Computed values

At the HSE06 level, Li substituting for Mg in MgZnSiO4 [Pmc21] (1 in 4) shows a calculated widest gap in the density of states around E<sub>F</sub> of 4.619 eV, a calculated electronic gap between occupied and empty levels of 0.472 eV, a net magnetic moment of the simulation cell (spin only) of 1 μ_B and a largest local magnetic moment (spin contribution) of 0.281 μ_B. According to HSE06, a Hf substitutional on Sn (Hf<sub>Sn</sub>) in Cu<sub>2</sub>MgSnTe<sub>4</sub> [I-42m] (substitution level 1/4) has a calculated widest gap in the density of states around E<sub>F</sub> of 1.197 eV and a calculated electronic gap between occupied and empty levels of 1.197 eV. According to r2SCAN, a Bi substitutional on Te (Bi<sub>Te</sub>) (site 2 of 3) in Cd<sub>3</sub>Mg<sub>2</sub>Se<sub>2</sub>Te<sub>3</sub> [Cm] (substitution level 1/9) has a calculated widest gap in the density of states around E<sub>F</sub> of 0.999 eV and a calculated electronic gap between occupied and empty levels of 0.000 eV. According to HSE12, neutral antisite Sb on the Ga sublattice (Sb<sub>Ga</sub>) in Al<sub>2</sub>GaP<sub>2</sub>Sb [Imm2] (30 atoms/cell) has a calculated widest gap in the density of states around E<sub>F</sub> of 0.830 eV and a calculated electronic gap between occupied and empty levels of 0.830 eV.